First-principles data

rock-salt lutetium monoselenide in Fm-3m by PET-MAD-S 1.6 (machine-learned potential) → bulk modulus B_0 86 GPa
Mo4WAl in C2/m by EAM (force field) → bulk modulus B_0 212 GPa
CdSnAt4 in P21/m by rVV10 → bulk modulus B_0 19 GPa
NaAcPb2S4 in I4/mmm by PET-OMat-S (machine-learned potential) → bulk modulus B_0 48 GPa
NiCu2Al in I4/mmm by HSE06 → bulk modulus B_0 148 GPa
Co2Al3Si in Fd-3m by HISS → bulk modulus B_0 181 GPa
Ta2CuPtPd12 in I4/mmm by PBEsol → bulk modulus B_0 220 GPa
PbAt2 in P63mc by rVV10 → bulk modulus B_0 17 GPa
LaRhGa4SiGe in P4mm by PET-OMat-S (machine-learned potential) → bulk modulus B_0 81 GPa
V2CoNi2Si4 in P3m1 by PBEsol → bulk modulus B_0 179 GPa
Ru3Ga in P63/mmc by PET-OMAD-S (machine-learned potential) (remark: doubtful: the cell is unstable against strain in DFT) → bulk modulus B_0 274 GPa
BaPdZnAl in R3m by PET-OMAD-S (machine-learned potential) → bulk modulus B_0 53 GPa
VPd in P4/mmm by r²SCAN → bulk modulus B_0 216 GPa
Nb3PdS6 in R-3 by PBEsol → bulk modulus B_0 84 GPa
VIr2Te3Se3 in Cm by SevenNet-0 (machine-learned potential) → bulk modulus B_0 66 GPa
Ba3Ru4Ga4 in I-43m by SG4 → bulk modulus B_0 76 GPa
Ca3AgGa3Sn2 in P-62m by PBEsol → bulk modulus B_0 54 GPa
Nb2Mo8CuPtAl4 in Cm by PET-OMAD-S (machine-learned potential) → bulk modulus B_0 202 GPa
TaW4Ir5 in P4/mmm by PET-OMat-S (machine-learned potential) → bulk modulus B_0 310 GPa
Hf2MnRh in P4/mmm by PBEsol → bulk modulus B_0 192 GPa
ferrous selenate (FeSeO4) in Pmn21 by PBEsol (remark: not the ground state) → bulk modulus B_0 84 GPa
Ge2TeS3 in C2 by r²SCAN → bulk modulus B_0 21 GPa
MoIr2Co in I4/mmm by PBEsol → bulk modulus B_0 315 GPa
MgLuNO in P4/mmm by r²SCAN → bulk modulus B_0 171 GPa